First-principles data

| formula | system | method | remark | ΔE for filling V_O with ½N2 (q = 0 → -1, EF = E_CBM, negative if favorable) [eV] | ΔE for filling V_O with ½N2 (q = +2 → -1, EF = E_CBM, negative if favorable) [eV] |
|---|---|---|---|---|---|
| nitrogen substituting for oxygen in amorphous InGaZnO4 | in place of an O atom that had two Ga neighbors at 1.89 and 1.89 Å and one In neighbor at 2.20 Å | HISS | a learned potential made the glass; not checked against measurements, and a related check on crystals missed; one site in one model | -0.70 | -0.62 |